DFT results

Task: estimate the r²SCAN+D3(BJ) result for C8H20AuF6N4P [C2/m, monoclinic] (at 2 gigapascals) (remark: doubtful).
Answer: m_e* 1.66 m_e

Task: estimate the rev-vdW-DF2 result for an ultrathin sheet of Mo2S6W (ε_biax = +3% in plane).
Answer: m_e* 0.33 m_e

Task: estimate the PBEsol+SOC result for CoReS4 [Cmmm, orthorhombic].
Answer: average DOS within approximately ±0.2 eV of the Fermi level 0.898 states/eV per atom

Task: estimate the GGA-PBEsol result for RbLiGeF6 [P312].
Answer: θ_D^el 274.2 K

Q: What does PET-OMat-S (machine-learned potential) give for Bi3KZn4 [P4/mmm, tetragonal]?
A: The cell volume per atom is 29 Å³ per atom.

Q: What does r²SCAN give for BiNiO3 [R3c, rhombohedral]?
A: The cell volume per atom is 11 Å³ per atom.

Task: estimate the revM06 result for PbFCl-type FNdS.
Answer: maximum site-projected spin moment 3.188 Bohr magnetons

Task: estimate the LDA result for RaCrS2 [P4/nmm] (+1.5% biaxial strain in the (001) plane).
Answer: cell volume per atom 24 Å³ per atom